compound; symmetry; functional; remark; onset of direct absorption at 1 per μm [eV]; calculated onset above band gap [eV]; onset of direct absorption at 10 per μm [eV]; direct absorption at 589 nm [per μm]; efficiency of an ideal solar cell 0.5 μm thick by direct absorption [%]
SrVF7; P21/m; r2SCAN shifted to the HSE06 gap; -; 4.35; 0.12; 4.99; 0.00; 0.0
Ba2LuS3Br; #129; r2SCAN+rVV10 shifted to the HSE06 gap; -; 3.56; 0.25; 4.42; 0.00; 0.9
Ba2Mg(BO3)2; R-3m; r2SCAN shifted to the HSE06 gap; -; 7.20; 0.60; 7.43; 0.00; 0.0
CaBi2HfO6; #146; r2SCAN shifted to the HSE06 gap + spin-orbit coupling; -; 3.75; 0.05; 3.84; 0.00; 0.4
GdScBr6; #5; r2SCAN+rVV10 shifted to the HSE06 gap; -; 4.36; 0.16; 4.55; 0.00; 0.0
C4H9N; #14; r2SCAN+rVV10 shifted to the HSE06 gap; -; 5.95; 0.33; 7.75; 0.00; 0.0
Ra2CuScO4; #123; r2SCAN shifted to the HSE06 gap; -; 3.79; 0.14; 4.72; 0.00; 0.3
CaGa2Cl8; #12; r2SCAN+rVV10 shifted to the HSE06 gap; -; 5.71; 0.08; 6.39; 0.00; 0.0
TlCuF3; #140; r2SCAN shifted to the HSE06 gap; -; 3.74; 0.09; 3.77; 0.00; 0.4
C13H9BrF5N; Pc; r2SCAN+rVV10 shifted to the HSE06 gap; -; 4.98; 0.11; 5.31; 0.00; 0.0
C7H13Cl2N3OPt; #2; r2SCAN+rVV10 shifted to the HSE06 gap; -; 4.21; 0.04; 4.26; 0.00; 0.0
LiEr2(SO4)2F3; #60; r2SCAN shifted to the HSE06 gap; 4f levels left out; 8.31; 0.13; 8.45; 0.00; 0.0